DFT results

Q: What does GGA-PBE give for cubic Bi [Fm-3m] (remark: doubtful)?
A: The density is 10.94 g/cm³.
In the lab, Bi (α, R-3m) shows a density of 9790 kg/m³ (293 K).

Task: estimate the GGA-PBEsol result for Sn3Sb [Pmmm].
Answer: density 7.070 g/cm³, mean distance to the nearest neighbour 3.039 Å, lattice constant a 4.234 Å, lattice constant b 4.360 Å, lattice constant c 6.081 Å and mean distance from the Sn site to its 6 nearest neighbours 3.039 Å

Q: What does r²SCAN give for monoclinic Cu2SnS3 [Cm] (Cm-ordered)?
A: The density is 4.713 g/cm³, the mean distance to the nearest neighbour is 2.305 Å, the lattice constant a is 6.667 Å, the lattice constant b is 11.54 Å, the lattice constant c is 6.642 Å and the β of the conventional cell is 109.4 °.
When Cu2SnS3 (cubic, F-43m) is measured, the density is 4.68 g/cm³ (directly measured).

Task: estimate the GGA-PBEsol result for Ti2SC MAX phase.
Answer: density 4.788 g/cm³, mean distance to the nearest neighbour 2.226 Å, lattice constant a 3.169 Å, lattice constant c 11.15 Å and mean distance from the Ti site to its 3 nearest neighbours 2.141 Å
When Ti2SC (P63/mmc) is measured, the density is 4.6 g/cm³ (211 MAX phase) and a = 3.208, c = 11.21 Å (powder, 298 K, synchrotron X-ray diffraction).

Q: What does GGA-PBEsol give for tetragonal HfRuPtSi2 [I-4m2]?
A: The density is 11.59 g/cm³, the mean distance to the nearest neighbour is 2.455 Å, the lattice constant a is 3.929 Å, the lattice constant c is 9.854 Å and the mean distance from the Pt site to its 4 nearest neighbours is 2.373 Å.

Task: estimate the GGA-PBE result for hexagonal InAlTe3 [P63/mmc].
Answer: density 5.387 g/cm³, mean distance to the nearest neighbour 2.816 Å, lattice constant a 4.601 Å, lattice constant c 17.64 Å and mean distance from the Te site to its first shell of neighbours 2.924 Å

Task: estimate the GGA-PBEsol result for monoclinic SnZnTe2 [Cm].
Answer: density 6.638 g/cm³, mean distance to the nearest neighbour 2.800 Å, lattice constant a 7.648 Å, lattice constant b 4.103 Å, lattice constant c 7.685 Å and β of the conventional cell 114.3 °

Task: estimate the rVV10 result for monoclinic CrPS3 [C2/m].
Answer: density 3.072 g/cm³, mean distance to the nearest neighbour 2.228 Å, lattice constant a 6.064 Å, lattice constant b 10.44 Å, lattice constant c 6.447 Å and β of the conventional cell 108.5 °

Task: estimate the GGA-PBE result for monoclinic CsMnAs2Te7 [C2].
Answer: density 4.558 g/cm³, mean distance to the nearest neighbour 2.809 Å, lattice constant a 10.91 Å, lattice constant b 10.31 Å, lattice constant c 8.146 Å and β of the conventional cell 101.9 °

Q: What does PBE+D3(BJ) give for monoclinic Nb4S3Se5 [Cm]?
A: The density is 5.858 g/cm³, the mean distance to the nearest neighbour is 2.510 Å, the lattice constant a is 25.31 Å, the lattice constant b is 3.379 Å, the lattice constant c is 5.862 Å and the β of the conventional cell is 102.7 °.

Q: What does GGA-PBE give for cubic Ba2HfTiO6 [Fm-3m]?
A: The density is 7.143 g/cm³, the mean distance to the nearest neighbour is 2.194 Å, the lattice constant a is 8.219 Å and the mean distance from the Hf site to its 6 nearest neighbours is 2.107 Å.

Task: estimate the GGA-PBE result for monoclinic MgTiO3 [C2/c].
Answer: density 3.129 g/cm³, mean distance to the nearest neighbour 1.852 Å, lattice constant a 10.93 Å, lattice constant b 8.971 Å, lattice constant c 5.726 Å and β of the conventional cell 114.7 °
Measurements on MgTiO3 (geikielite, rhombohedral, R-3) find a density of 3.896 g/cm³ (X-ray).

Task: estimate the GGA-PBE result for rhombohedral AuAgGa6 [R-3m].
Answer: density 7.696 g/cm³, mean distance to the nearest neighbour 2.708 Å, lattice constant a 4.593 Å, lattice constant c 25.62 Å and mean distance from the Ga site to its 6 nearest neighbours 2.848 Å

Q: What does GGA-PBEsol give for AlFe3O6 [R3]?
A: The density is 5.112 g/cm³, the mean distance to the nearest neighbour is 1.893 Å, the lattice constant a is 4.916 Å, the lattice constant c is 13.53 Å and the mean distance from the Al site to its 6 nearest neighbours is 1.918 Å.

Task: estimate the GGA-PBEsol result for Mg3Lu [Pm-3m].
Answer: density 4.305 g/cm³, mean distance to the nearest neighbour 3.233 Å, lattice constant a 4.573 Å and mean distance from the Lu site to its 12 nearest neighbours 3.233 Å

Task: estimate the GGA-PBEsol result for Cd3SeTe2 [Imm2].
Answer: density 5.774 g/cm³, mean distance to the nearest neighbour 2.700 Å, lattice constant a 4.502 Å, lattice constant b 13.51 Å, lattice constant c 6.350 Å and mean distance from the Cd site to its 4 nearest neighbours 2.757 Å